First-principles data

According to rev-vdW-DF2, the band of the Si-O stretch of OH bonded to Si (mixed with the bend of OH bonded to Si; motion of the slab's own bonds; the lower in wavenumber of 2 such; 2 modes per cell) at the reacting site before the step O-MoCl4* + BEt3 → O-MoEtCl3* + BEt2Cl (earlier: MoCl5 binds at O-H and loses Cl as HCl) on alpha-cristobalite SiO2 (101) surface carrying 4.9 × 10¹⁴ single silanols/cm² (1.6 nm² cell) has a mean length of the bonds involved in the stretch of 1.640 angstrom.